First-principles data

formula; space group; system; method; remark; result
Ag2B2TeS2Se; C2; -; hybrid DFT (HSE06); -; highest Gamma-point phonon wavenumber of the calculated cell 684.5 cm-1
CoAuNa2O4; Cm; -0.75% equibiaxial strain in (100); hybrid DFT (HSE06); -; "highest Gamma-point phonon wavenumber of the calculated cell 699.0 cm-1; maximum atom-resolved spin moment 1.737 μB; energy difference ΔE with respect to the unstrained lattice 0.508 meV atom⁻¹; average in-plane stress (tensile positive) -0.768 GPa"
PbAgBr3; P1; -; DFT-PBEsol; -; highest Gamma-point phonon wavenumber of the calculated cell 157.6 cm-1
TiTa3; C2/m; -; EAM (force field); -; highest Gamma-point phonon wavenumber of the calculated cell 238.9 cm-1
ordered Cd0.25Hg0.5Zn0.25S0.25Te0.75; Amm2; -; DFT (r2SCAN); -; "highest Gamma-point phonon wavenumber of the calculated cell 216.7 cm-1; mixing energy relative to Cd3ZnSTe3 and Hg3ZnSTe3 in the Amm2 structure 10.23 meV atom⁻¹"
InGa2AlSb4; Amm2; -; DFT (LDA); -; "highest Gamma-point phonon wavenumber of the calculated cell 317.8 cm-1; mixing energy relative to In3AlSb4 and Ga3AlSb4 in the Amm2 structure 11.74 meV atom⁻¹"
CrRbKH5; Pmmm; -; DFT (r2SCAN); not the ground state; "highest Gamma-point phonon wavenumber of the calculated cell 1535 cm-1; maximum atom-resolved spin moment 2.342 μB; mixing energy relative to Rb2CrH5 and K2CrH5 in the P4/mmm structure -0.050 meV atom⁻¹"
Ca2Sr6N4Se; R3m; -; DFT-PBEsol; -; "highest Gamma-point phonon wavenumber of the calculated cell 434.5 cm-1; mixing energy relative to Ca8N4Se and Sr8N4Se in the F-43m structure -1.750 meV atom⁻¹"